Calculated properties

PbTmInBr<sub>6</sub> [P-31c] was studied in hybrid DFT (HSE06) (remark: 4f levels left out), where its bandgap calculated with spin–orbit coupling (SOC) equals 3.10 eV and its calculated SOC-corrected minimum direct gap equals 3.12 eV. Within r²SCAN with HSE06 band edges, a sulfur substitutional on nitrogen (S<sub>N</sub>) in Al<sub>17</sub>O<sub>21</sub>N<sub>3</sub> [P1] (Wyckoff site 1a, (x, y, z) = (0.48, 0.24, 0.51), atomic chemical potentials minimizing the defect formation energy) (remark: further charges may be stable) is found to have a formation energy ΔE<sub>f</sub> with the Fermi level at the center of the bandgap of 1.45 eV.